Calculated properties

Compound & Symmetry & Case & Method & Remark & Result \\
\hline
GaCaLiAs₂ & #156 & - & PBE+D3 & - & lowest q = 0 optical phonon frequency ν_opt (minus sign if imaginary) 80.09 1/cm \\
W2N & P-31m & - & PET-OMat-S (machine-learned potential) & - & mean atomic volume 12 Å^3/atom \\
ordered InSb₀.₇₅P₀.₂₅ & #215 & +1.5% uniaxial strain along [110], other dimensions held & LDA & - & theoretical band-gap energy 0.0 eV \\
VW2Mo3C6 & P3m1 & - & PBE & - & mean atomic volume 10 Å^3/atom \\
BiSbSeTe2 & Cm & - & HSE06@PBE & - & theoretical smallest direct gap 0.536 eV \\
K₃Cl₂I & #187 & - & PBE & - & formation enthalpy -1.8 eV/atom \\
PbTe & - & sheet & LDA & - & in-plane ⟨Y2D⟩ 51.20 N/m \\
MgSe & P63mc & +3.6% shear strain between [11-20] and [1-100] & PBE & - & average distance from each atom to its closest neighbor 2.589 Å; shortest center-to-vertex distance in the Mg coordination polyhedron 2.586 Å; longest Mg bond length in the first coordination shell 2.603 Å \\
Ir2PdNiGe4 & Pm & - & PET-OMat-S (machine-learned potential) & - & lowest q = 0 optical phonon frequency ν_opt (minus sign if imaginary) 77.42 1/cm \\
NiTiHf₂Si₄ & #6 & +5.4% shear strain between [100] and [010] & optB86b-vdW & - & theoretical band-gap energy 0.0 eV \\
Ti5SnN6 & C2/m & - & SevenNet-0 (machine-learned potential) & - & mean atomic volume 10 Å^3/atom \\
cubic BaSnO3 & Pm-3m & +1.2% biaxial strain in the (110) plane & rigid-ion Morse (force field) & - & strain-induced change in total energy 3.822 meV/atom; average in-plane stress (tensile positive) 3.568 GPa \\
Pb₂KPCl₂ & #187 & - & PBE & - & K0 30 GPa \\
TiLiS₂ & #12 & on the lattice of LiCrS2 & PBEsol & - & D(E) averaged from about 0.4 eV below to about 0.4 eV above EF 0.458 states/eV per atom \\
Cu₃NiPt₂ & #8 & -3% biaxial strain in the (001) plane & PBEsol & doubtful: the average over energy may be far from the value at the Fermi level itself, and can even change the other way & D(E) averaged from about 0.2 eV below to about 0.2 eV above EF 0.697 states/eV per atom \\
Nb₄N₃ & #139 & on the lattice of Mo4N3 & LDA & - & average distance from each atom to its closest neighbor 2.096 Å; avg. 1NN shell distance (Nb site) 2.103 Å \\